Simulation summary

Zn3HgSe4 (Pmm2) was studied in DFT (r2SCAN), where its formation energy per atom equals -0.7 eV atom⁻¹. Rh8Li3ZnGe4 (I4/mmm, No. 139) was studied in MACE-MPA-0 (machine-learned potential), where its formation energy per atom equals -0.5 eV atom⁻¹. Li2MgCl2Br2 (Cmmm, No. 65) was studied in vdW-DF2, where its formation energy per atom equals -2.0 eV atom⁻¹. Within r2SCAN+D3(BJ), ZrPtS4 (C2/m, No. 12) is found to have a formation energy per atom of -1.1 eV atom⁻¹. Co2AgSn4 (R-3m, No. 166) was studied in DFT (r2SCAN), where its formation energy per atom equals 0.1 eV atom⁻¹. BaSr2Ag3O6 (C2/m, No. 12) was studied in MACE-MPA-0 (machine-learned potential), where its formation energy per atom equals -1.6 eV atom⁻¹. Within RPA@r2SCAN, MgGa (C2/m, No. 12) is found to have a formation energy per atom of -0.1 eV atom⁻¹. Experimentally, MgGa (I41/a) has a formation enthalpy of -26 kJ/mol (referred to solid Mg and solid Ga). Within r2SCAN+rVV10, MnN2O2 (P-3m1) is found to have a formation energy per atom of -1.2 eV atom⁻¹. Within DFT (r2SCAN), Ag2CdGeTe3S (Cm, No. 8) (Cm-ordered, unlike-pair fraction 50%) is found to have a formation energy per atom of -0.3 eV atom⁻¹. Within DFT (PBEsol), ordered Sr0.5Ca0.5AuF4 (I422, No. 97) is found to have a formation energy per atom of -2.3 eV atom⁻¹. Within DFT (r2SCAN), Ga3N2Sb (R3) is found to have a formation energy per atom of -0.1 eV atom⁻¹. Hf4C3O (R-3m, No. 166) was studied in DFT (PBEsol), where its formation energy per atom equals -1.4 eV atom⁻¹. Sn2H2Cl4 (P21/c, No. 14) was studied in DFT (LDA) (remark: doubtful: it includes the strain energy of another functional's geometry), where its formation energy per atom equals -0.6 eV atom⁻¹. ordered Mg0.25Cd0.75Te (P21/m, No. 11) was studied in DFT (r2SCAN), where its formation energy per atom equals -0.5 eV atom⁻¹. Within DFT (r2SCAN), ordered Ca2NBr0.5I0.5 (R-3m, No. 166) is found to have a formation energy per atom of -1.6 eV atom⁻¹. ScGaO3 (P63/mmc) was studied in DFT (PBEsol), where its formation energy per atom equals -2.5 eV atom⁻¹. Within SevenNet-0+D3(BJ) (machine-learned potential), Hf2N2Se (P63/mmc, No. 194) is found to have a formation energy per atom of -1.8 eV atom⁻¹. Mn2Co3Si (Cmmm, No. 65) was studied in BEEF-vdW (remark: doubtful: it includes the strain energy of another functional's geometry), where its formation energy per atom equals -0.3 eV atom⁻¹. Within optB88-vdW, Mg6SnO8 (Fm-3m, No. 225) (remark: doubtful: it includes the strain energy of another functional's geometry) is found to have a formation energy per atom of -2.8 eV atom⁻¹. V2Mn3CoGe2 (R3m, No. 160) was studied in hybrid DFT (HSE06) (remark: doubtful: it includes the strain energy of another functional's geometry), where its formation energy per atom equals 0.2 eV atom⁻¹. RuMn3Ag2 (Pm, No. 6) was studied in DFT (PBEsol), where its formation energy per atom equals 0.4 eV atom⁻¹. Sc3In3Sb2S4 (P-1, No. 2) was studied in PET-OMat-S (machine-learned potential), where its formation energy per atom equals -0.9 eV atom⁻¹. Within hybrid DFT (HSE06), In5Te6 (C2/m) is found to have a formation energy per atom of -0.4 eV atom⁻¹. Within PBE+U, K3LuMn2O7 (P63/mmc, No. 194) is found to have a formation energy per atom of -2.2 eV atom⁻¹. NiV2Si2 (P4/mbm, No. 127) was studied in DFT (r2SCAN), where its formation energy per atom equals -0.5 eV atom⁻¹. WTa2 (P-1) was studied in PET-MAD-S 1.6 (machine-learned potential), where its formation energy per atom equals 0.0 eV atom⁻¹. Within DFT (LDA), FePtPdCu (I-4m2, No. 119) is found to have a formation energy per atom of -0.1 eV atom⁻¹. Within DFT (r2SCAN), Fe3Co4Si (I41/amd, No. 141) is found to have a formation energy per atom of -0.3 eV atom⁻¹. Within DFT (PBEsol), VMnCo4Ga2 (R-3m, No. 166) (R-3m-ordered, unlike-pair fraction 50%) is found to have a formation energy per atom of -0.3 eV atom⁻¹. Within PBEsol+D3(BJ), stannite Cu2HgSnTe4 (remark: doubtful: it includes the strain energy of another functional's geometry) is found to have a formation energy per atom of 0.0 eV atom⁻¹. Within DFT (PBEsol), KNa2Au3AsP (P1, No. 1) is found to have a formation energy per atom of -0.4 eV atom⁻¹. Mo2C (Pnma, No. 62) was studied in PET-OMat-S (machine-learned potential), where its formation energy per atom equals -0.2 eV atom⁻¹. Measurements on Mo2C (phase not stated) find a formation enthalpy of -11 kcal/mol (298 K, combustion calorimetry).